- thermal ALD of RuAl on Al-terminated RuAl(100) from RuCp2, then Al(CH3)3, then H2, doses: 10 Pa for 2 s then 100 Pa for 10 s then 100 Pa for 10 s, with 5 s purges: a mean-field microkinetic model on r2SCAN+rVV10//rev-vdW-DF2 (worse than guessing on published processes) (remark: this model missed its lab check; the model has no sink for the precursor's carbon, so any that stays limits growth; no growth of RuAl, with solid C favoured; that may be false, as this functional puts deposition too far uphill; not yet steady) net Al GPC at 200 °C 0.0052 atoms/nm², net Ru GPC at 200 °C 0.00 atoms/nm²
- thermal ALD of RhAl on Al/Rh-terminated RhAl(110) from [RhCl(PF3)2]2, then Al(C2H5)3, doses: 10 Pa for 2 s then 100 Pa for 10 s, with 5 s purges: a mean-field microkinetic model on RPBE//rev-vdW-DF2 (worse than guessing on published processes) (remark: this model missed its lab check; growth from the precursor alone may be false; no growth of RhAl, with solid C favoured; that may be false, as this functional puts deposition too far uphill; not yet steady) net Al GPC at 200 °C 0.00 atoms/nm², net Rh GPC at 200 °C 0.069 atoms/nm²
- thermal ALD of Al3Sc on Al/Sc-terminated Al3Sc(111) from ScCp2Cl, then AlCl3, then H2, doses: 10 Pa for 2 s then 100 Pa for 10 s then 100 Pa for 10 s, with 5 s purges: a mean-field microkinetic model on RPBE//rev-vdW-DF2 (worse than guessing on published processes) (remark: this model missed its lab check; the model has no sink for the precursor's carbon, so any that stays limits growth; no growth of Al3Sc, with solid ScCl3 favoured; that may be false, as this functional puts deposition too far uphill) net Al GPC at 100 °C -0.16 atoms/nm², net Sc GPC at 100 °C -0.053 atoms/nm²
- thermal TiAl ALD with the precursor TiBr4 followed by the co-reactant Al(CH3)3 on aluminum-terminated γ-phase TiAl(110), doses: 10 Pa for 2 s then 100 Pa for 10 s, with 5 s purges: a mean-field microkinetic model on RPBE//rev-vdW-DF2 (worse than guessing on published processes) (remark: this model missed its lab check; saturation is unsure, as dense layers rebuild the surface; etching; that may be false, as this functional puts deposition too far uphill; the amount may depend on the film's assumed reach; etching may be this functional's error) net Al GPC at 200 °C -4.5 atoms/nm², net Ti GPC at 200 °C -4.5 atoms/nm²
- thermal ALD of CoAl on Al/Co-terminated CoAl(110) from Co(acac)2, then AlH3(N(CH3)3), doses: 10 Pa for 2 s then 100 Pa for 10 s, with 5 s purges, acac: acetylacetonate: a mean-field microkinetic model on r2SCAN+rVV10//rev-vdW-DF2 (worse than guessing on published processes) (remark: this model missed its lab check; the model has no sink for the precursor's carbon, so any that stays limits growth; the precursor may be bound too weakly, as this method favours another spin; the slab's lower magnetic state isn't used; the cycles deposit an excess of the co-reactant's metal, with solid C favoured; the co-reactant alone keeps depositing its own metal) net Al GPC at 400 °C 410000 atoms/nm², net Co GPC at 400 °C 0.035 atoms/nm²
- AB-type thermal ALD process (A = TiBr4, B = Al(CH3CH(CH2)CH3)3) for Al3Ti on Al-terminated Al3Ti(110), doses: 10 Pa for 2 s then 100 Pa for 10 s, with 5 s purges: a mean-field microkinetic model on r2SCAN+rVV10//rev-vdW-DF2 (worse than guessing on published processes) (remark: this model missed its lab check; the cycles deposit an excess of the co-reactant's metal, off the film's composition; the co-reactant alone keeps depositing its own metal; the outcome rests on a by-product's vapour pressure, which is very unsure) net Al GPC at 200 °C 80 atoms/nm², net Ti GPC at 200 °C 3.0 atoms/nm²
- thermal ALD of IrAl on Al/Ir-terminated IrAl(110) from Ir(EtCp)(cod), then Al(CH3)3, then H2, doses: 10 Pa for 2 s then 100 Pa for 10 s then 100 Pa for 10 s, with 5 s purges, cod: 1,5-cyclooctadiene: a mean-field microkinetic model on r2SCAN+rVV10//rev-vdW-DF2 (worse than guessing on published processes) (remark: this model missed its lab check; the model has no sink for the precursor's carbon, so any that stays limits growth; the cycles deposit an excess of the co-reactant's metal, with solid Al4C3 favoured) net Al GPC at 400 °C 3.7 atoms/nm², net Ir GPC at 400 °C 0.00 atoms/nm²
- Ni(CH2CHCH2)2/AlH3(N(CH3)3) thermal ALD process for NiAl on Al/Ni-terminated NiAl(110), doses: 10 Pa for 2 s then 100 Pa for 10 s, with 5 s purges: a mean-field microkinetic model on rev-vdW-DF2 (worse than guessing on published processes) (remark: this model missed its lab check; growth from the precursor alone may be false; the model has no sink for the precursor's carbon, so any that stays limits growth; the cycles deposit an excess of the co-reactant's metal, with solid Al4C3 favoured; the co-reactant alone keeps depositing its own metal) net Al GPC at 100 °C 1.4e+06 atoms/nm², net Ni GPC at 100 °C 0.031 atoms/nm²